{"compound": "ordered Sn₀.₅Ge₁.₅SiN₄", "space_group": "Pm, No. 6", "method": "PET-OMat-S (machine-learned potential)", "elastic Debye temperature [K]": 557.3}
{"compound": "Bi2MnFeO6", "space_group": "R3", "method": "DFT (LDA)", "magnetic moment [μB per atom]": 0.70}
{"compound": "Si₄C₃Ge", "space_group": "P3m1, No. 156", "method": "vdW-DF-cx", "density of states within about 0.2 eV of the Fermi level [states/eV per atom]": 0.219}
{"compound": "lutetium chromite (LuCrO₃)", "space_group": "R3̄c, No. 167", "method": "DFT-PBEsol", "electron effective mass [electron masses]": 1.10}